Simulation summary

Within DFT-PBEsol, Fe26Ir (space group Fm-3m) (remark: doubtful) is found to have a lattice parameter along the a axis of 10.36 angstrom.